compound, space group, case, method, density of states within about 0.2 eV of the Fermi level [states/eV per atom]
CuSnSr, "P63/mmc, No. 194", on the lattice of SrCuGe, DFT-LDA, 0.663
CMgTi2, "P63/mmc, No. 194", -, HSE06 hybrid DFT, 0.467